We ran LDA on neutral V$_\text{Ti}$ in TiMoS$_2$Se$_2$ (P3m1, No. 156) (24-atom supercell) (remark: doubtful: the cell, or its vacuum, may be too small for this result) and found that its N(E) within ~0.4 eV of E$_F$ is 0.098 states/eV per atom. When a neutral In-on-Au antisite in AuAg8In3 (P3m1) (48-atom cell) is calculated with rMS-RPBEl (remark: doubtful), the N(E) within ~0.4 eV of E$_F$ is 0.248 states/eV per atom. We ran HSE06 on TiCo$_6$P$_4$ (P$\bar{6}$m2, No. 187) and found that its N(E) within ~0.4 eV of E$_F$ is 0.391 states/eV per atom. When Co$_3$Ag$_4$Cu$_5$ (P3m1, No. 156) is calculated with HSE06, the N(E) within ~0.4 eV of E$_F$ is 0.293 states/eV per atom, the spin polarisation in the vicinity of the Fermi level is -20.33 % and the maximum site-projected spin moment is 2.259 μB. When neutral V$_\text{Ge}$ in Ti$_4$GeSi (P4/mcc, No. 124) (24-atom supercell) is calculated with LDA, the N(E) within ~0.4 eV of E$_F$ is 0.851 states/eV per atom. We ran PBEsol on H6Cu3NiO6Cl2 (R-3m) and found that its N(E) within ~0.4 eV of E$_F$ is 0.296 states/eV per atom, its spin polarisation in the vicinity of the Fermi level is 19.77 % and its maximum site-projected spin moment is 1.360 μB. We ran mBEEF on BaAg$_2$VSe$_4$ (I222, No. 23) and found that its N(E) within ~0.4 eV of E$_F$ is 0.290 states/eV per atom, its spin polarisation in the vicinity of the Fermi level is 74.95 % and its maximum site-projected spin moment is 1.520 μB. When neutral Li$_\text{i}$ in TaW$_2$MoSe$_8$ (P$\bar{6}$m2, No. 187) (36-atom supercell) is calculated with r²SCAN+rVV10, the N(E) within ~0.4 eV of E$_F$ is 0.354 states/eV per atom. When neutral V$_\text{Al}$ (14-fold site) in RuNi$_4$Al$_5$ (P4/m, No. 83) (30-atom supercell) is calculated with AM05, the N(E) within ~0.4 eV of E$_F$ is 0.480 states/eV per atom. When Ti substituting for Mn in V3MnGa2C2 (P3m1) (1 in 4) is calculated with r²SCAN+rVV10, the N(E) within ~0.4 eV of E$_F$ is 0.528 states/eV per atom, the spin polarisation in the vicinity of the Fermi level is 1.39 % and the maximum site-projected spin moment is 2.685 μB. We ran optPBE-vdW on Te$_\text{As}$ in CdSnGePAs (P1, No. 1) (substituted fraction x = 1/7) and found that its N(E) within ~0.4 eV of E$_F$ is 0.154 states/eV per atom. When Mn$_\text{Ru}$ in ScHfRuNi (F$\bar{4}$3m, No. 216) (substituted fraction x = 1/8) is calculated with r2SCAN, the N(E) within ~0.4 eV of E$_F$ is 0.612 states/eV per atom. We ran r2SCAN on Zn$_\text{Ni}$ in Zr$_4$NiGa (I422, No. 97) (substituted fraction x = 1/4) and found that its N(E) within ~0.4 eV of E$_F$ is 1.082 states/eV per atom. We ran LDA on Ta$_\text{Sc}$ (site 1 of 2) in Sc$_4$InSnC$_2$ (P$\bar{6}$m2, No. 187) (substituted fraction x = 1/16) and found that its N(E) within ~0.4 eV of E$_F$ is 0.505 states/eV per atom. When Ga$_\text{Co}$ (next to 1 Cu, 1 In and 6 Sb) in In$_3$Cu$_2$Co$_2$Sb$_3$ (P3m1, No. 156) (substituted fraction x = 1/6) is calculated with HSE06, the N(E) within ~0.4 eV of E$_F$ is 0.338 states/eV per atom. We ran PBEsol on neutral V$_\text{Hf}$ (8-fold site) in Hf$_2$CoCu$_3$Al$_2$ (P3m1, No. 156) (32-atom supercell) and found that its N(E) within ~0.4 eV of E$_F$ is 0.560 states/eV per atom. When Si$_\text{Al}$ in MgAu$_4$Zn$_2$Al (R$\bar{3}$m, No. 166) (substituted fraction x = 1/4) is calculated with r²SCAN+rVV10, the N(E) within ~0.4 eV of E$_F$ is 0.247 states/eV per atom. When W substituting for Nb in Ta5NbRh2 (P-4m2) (1 in 4) is calculated with r²SCAN+SOC, the N(E) within ~0.4 eV of E$_F$ is 0.672 states/eV per atom. We ran r²SCAN+rVV10 on Mn$_\text{Mg}$ in Ca$_3$Mg$_2$Ag (P4/mmm, No. 123) (substituted fraction x = 1/8) and found that its N(E) within ~0.4 eV of E$_F$ is 0.707 states/eV per atom, its spin polarisation in the vicinity of the Fermi level is -1.03 %, its M$_{tot}$ per cell is 4.289 μB and its maximum site-projected spin moment is 4.721 μB. We ran HSE06 on neutral Ta$_\text{Hf}$ in a sheet of Hf$_2$TaSe$_6$ (36-atom supercell) and found that its N(E) within ~0.4 eV of E$_F$ is 0.260 states/eV per atom. We ran MS0 on O$_\text{N}$ in MgZr$_3$N (Pmmm, No. 47) (substituted fraction x = 1/6) and found that its N(E) within ~0.4 eV of E$_F$ is 0.584 states/eV per atom. When V$_6$CrOsRu$_4$ (Immm, No. 71) is calculated with PBEsol, the N(E) within ~0.4 eV of E$_F$ is 1.104 states/eV per atom, the VRH shear modulus G is 114.6 GPa, the Young's modulus E in the Hill approximation is 302.3 GPa, the highest Γ-point phonon frequency of the simulation cell is 299.4 1/cm, the energy relative to the composition-weighted average of V$_6$CrRu$_5$ and V$_6$CrOs$_5$ in their Immm forms is -3.620 meV/atom and the isotropic Poisson ratio (VRH) is 0.319. We ran r2SCAN on Mg$_3$PdCu (Cmcm, No. 63) and found that its N(E) within ~0.4 eV of E$_F$ is 0.314 states/eV per atom. When TiMoSeTe$_3$ (C2/m, No. 12) is calculated with r2SCAN, the N(E) within ~0.4 eV of E$_F$ is 0.587 states/eV per atom.